PBEsol on HSE06 geometries run on silicon, pair made of a boron substitutional and interstitial chromium, charge 0, spin 5/2, about C3v symmetry, nucleus: Si with 1 B at 2.16 Å, 3 Si at 2.37 to 2.46 Å and 1 Cr at 2.59 Å, 2.59 Å from the atom with the most spin, mean of 3 alike finished: net unpaired spin inside the atomic Voronoi polyhedron = 0.083 electrons